Calculated properties

| Crystal | Case | Method | Length of the new H-S bond in the product [Å] |
|---|---|---|---|
| model native oxide of Cu: Cu2O(100), bridging OH coverage 5.6 per nm² | reaction C4H9S* → C4H8 + SH* at a full inhibitor layer of butanethiol (bound by BuSH + OH* → C4H9S* + H2O; 5.6 per nm²), 1.43 nm² cell | r²SCAN+rVV10 | 1.35 |